Computed values

compound, space group, system, functional, remark, result
zinc blende Si0.5Ge0.5, -, "niobium at the silicon position (Nb_Si), an ordered alloy, in its lowest form at each charge", HSE, not checked against measurements, "hydrostatic strain-induced shift in formation energy for charge state q = -1 at ΔV/V = -1.5%, with E_F at the valence band maximum 94 meV; hydrostatic strain-induced shift in formation energy for charge state q = -1 at ΔV/V = +1.5%, with E_F at the valence band maximum -92 meV; formation energy relative to the unstrained crystal at -2% biaxial strain in the (001) plane, most stable orientation, defect charge -1, Fermi energy at the valence band edge 37 meV; formation energy relative to the unstrained crystal at +2% biaxial strain in the (001) plane, most stable orientation, defect charge -1, Fermi energy at the valence band edge -350 meV; formation energy at -1% strain under [110] uniaxial stress relative to the unstrained crystal, charge state -1, energetically most favourable orientation, Fermi level at the valence band maximum -36 meV; formation energy at +1% strain under [110] uniaxial stress relative to the unstrained crystal, charge state -1, energetically most favourable orientation, Fermi level at the valence band maximum -83 meV"
zinc blende gallium(III) phosphide, -, "antimony at the gallium position (Sb_Ga), in its lowest form at each charge", HSE, not checked against measurements, "hydrostatic strain-induced shift in formation energy for charge state q = +1 at ΔV/V = -1.5%, with E_F at the valence band maximum 128 meV; hydrostatic strain-induced shift in formation energy for charge state q = +1 at ΔV/V = +1.5%, with E_F at the valence band maximum -124 meV; E_form(ε_biax = -2%) − E_form(ε_biax = 0), (001) plane, q = +1, E_F = E_V 263 meV; E_form(ε_biax = +2%) − E_form(ε_biax = 0), (001) plane, q = +1, E_F = E_V -64 meV; ΔE_f (q = +1, E_F = E_VBM) at -1% strain under uniaxial stress along [110] 96 meV; ΔE_f (q = +1, E_F = E_VBM) at +1% strain under uniaxial stress along [110] -30 meV"
wurtzite AlN, P63mc, "Sc on Al's site next to Zr on Al's site, in its lowest form at each charge", HSE, not checked against measurements, "hydrostatic strain-induced shift in formation energy for charge state q = +1 at ΔV/V = -1.5%, with E_F at the valence band maximum 305 meV; hydrostatic strain-induced shift in formation energy for charge state q = +1 at ΔV/V = +1.5%, with E_F at the valence band maximum -295 meV; E_form(ε_biax = -2%) − E_form(ε_biax = 0), (001) plane, q = +1, E_F = E_V 633 meV; E_form(ε_biax = +2%) − E_form(ε_biax = 0), (001) plane, q = +1, E_F = E_V -656 meV; formation energy at -1% strain under [100] uniaxial stress relative to the unstrained crystal, charge state +1, energetically most favourable orientation, Fermi level at the valence band maximum 105 meV; formation energy at +1% strain under [100] uniaxial stress relative to the unstrained crystal, charge state +1, energetically most favourable orientation, Fermi level at the valence band maximum -122 meV"